crystal & symmetry & case & theory & remark & Sn–N nearest-neighbour bond length for charge +1 [Å] & Sn off-site displacement, q = +1 [Å] & Sn–N nearest-neighbour bond length for charge 0 [Å] & Sn off-site displacement, q = 0 [Å] & Sn–N nearest-neighbour bond length for charge -2 [Å] & Sn off-site displacement, q = -2 [Å] \\
\hline
Si$_2$CN$_4$ & Aea2 & Sn incorporated on the Si sublattice & DD-RSH-CAM & this charge state isn't settled & 1.95 & 0.10 & 1.96 & 0.21 & 2.16 & 0.72 \\